Simulation summary

Compound	Functional	Remark	Adsorption energy at the step's foot, from the free atom (negative if bound) [eV]
Co/Cu(100), single adatom at a close-packed step	RPBE	the same calculation in r2SCAN+rVV10 missed its lab check on metal adatoms	-3.034
one Rh adatom at the A step of Ir(111), the step with a square microfacet	RPBE	the same calculation in r2SCAN+rVV10 missed its lab check on metal adatoms	-5.189